DFT results

GaAs (F-43m) with Cd on 1.56% of the Ga sites (3.4×10²⁰ cm⁻³), periodic array of neutral dopants, at the undoped r2SCAN lattice, no spin-orbit coupling
functional: TASK on r²SCAN geometries
remark: not checked against measurements
free-hole count per dopant: 1

Si3Ge (P-4m2) with Al on 2.08% of the Si sites (7.5×10²⁰ cm⁻³), ordered alloy, periodic array of neutral dopants, site beside 2 Si and 2 Ge, at the undoped r2SCAN lattice, site symmetry mm2, no spin-orbit coupling
functional: HSE06 on r²SCAN geometries
remark: not checked against measurements; another form is close in energy, and other methods may prefer it
free-hole count per dopant: 1

tantalum-doped 2H-MoSe2 (P63/mmc) at a doping level of 5.0×10²⁰ atoms/cm³ (3.12% Mo-site substitution), bulk layered crystal, periodic array of neutral dopants, at the undoped r2SCAN+rVV10 lattice, no spin-orbit coupling
functional: TASK on r²SCAN+rVV10 geometries
remark: not checked against measurements
free-hole count per dopant: 1

2H-MoSe2 (P63/mmc) with As on 1.56% of the Se sites (5.0×10²⁰ cm⁻³), bulk layered crystal, periodic array of neutral dopants, at the undoped r2SCAN+rVV10 lattice, no spin-orbit coupling
functional: TASK on r²SCAN+rVV10 geometries
remark: not checked against measurements
free-hole count per dopant: 1

GaAs:C (F-43m, N_C = 3.4×10²⁰ cm⁻³, 1.56% of As sites), periodic array of neutral dopants, at the undoped r2SCAN lattice, no spin-orbit coupling
functional: TASK on r²SCAN geometries
remark: not checked against measurements
free-hole count per dopant: 1

thallium-doped SiGe (F-43m) with a dopant concentration of 7.3×10²⁰ atoms/cm³ (3.12% of the silicon replaced), long-range-ordered alloy, regularly spaced neutral dopants, constrained to the pristine r2SCAN cell, no SO coupling
functional: TASK on r²SCAN geometries
remark: not checked against measurements
free-hole count per dopant: 1

GaN (P63mc) with Mg on 2.08% of the Ga sites (9.2×10²⁰ cm⁻³), periodic array of neutral dopants, at the undoped r2SCAN lattice, no spin-orbit coupling
functional: TASK on r²SCAN geometries
remark: not checked against measurements
free-hole count per dopant: 1